Simulation summary

Au(Al) in luzonite Ga3AlAs4 (alloy with ordered site occupancies, growth conditions best suited to forming the defect, μ_Au − μ_Au(elemental) = 0 eV, μ_Al − μ_Al(elemental) = -1.17 eV) was studied in r2SCAN with HSE06 band edges (remark: not converged with the cell's size; a lower state may be missing; not checked against measurements), where its formation energy at the VBM for charge state 0 equals 1.74 eV. gaseous CrO2Et2 (name: diethyldioxochromium) was studied in r2SCAN-D4//ωB97X-D3(BJ) (remark: not checked against measurements; the double hybrid and the other functionals disagree), where its vertical ionization energy equals 9.68 eV. An N atom (in a molecule with no bond to the surface; bonded to 2 H and C; accepting an H bond from O) of intact adsorbed ethylenediamine on silanol-terminated SiO2 (α-cristobalite, (101) face) with 4.9 single ≡Si–OH sites per nm² (adsorption density 0.61 nm⁻²) was studied in PBEsol ΔSCF on r2SCAN+rVV10 geometries (remark: its lab check passed, but had no case like this), where its N 1s BE (vs. E_vac of the adsorbate-free surface, one-point calibration to experiment) equals 405.88 eV. the reaction HCOOH* → HCOO* + H* on Ru(0001) precovered with 9.8 O per nm² (1.02 nm² cell) was studied in harmonic transition-state theory on optB88-vdW//rev-vdW-DF2 (remark: the same calculation in rev-vdW-DF2 missed its lab check on clean surfaces' barriers), where its log10 of the forward rate constant in s⁻¹ at 200 °C equals 6.1, its log10 of the forward rate constant in s⁻¹ at 300 °C equals 7.2, its log10 of the forward rate constant in s⁻¹ at 400 °C equals 8.0 and its log₁₀(k_−1/s⁻¹), reverse step, per site with θ = 1 for each reacting adsorbate, T = 300 °C equals 4.5.